With DFT (r2SCAN), we obtain for Ga2ZnAu6 (space group C2/m) a unscreened plasma energy of free electrons of 6.48 eV, a least unscreened plasma energy over polarisations of 5.82 eV, a plasmonic quality −ε1/ε2 at 633 nm of 1.4, a sunlight absorbed by an opaque piece of 22 %, a daylight through a 10 nm film of 26 % and a width of hyperbolic range of 0.00 eV. Calculations on CoAl3 (space group P42/mnm) with DFT (r2SCAN) yield a unscreened plasma energy of free electrons of 2.54 eV, a least unscreened plasma energy over polarisations of 2.33 eV, a lowest plasmon of 17.38 eV, a sunlight absorbed by an opaque piece of 48 %, a daylight through a 10 nm film of 23 % and a width of hyperbolic range of 0.00 eV.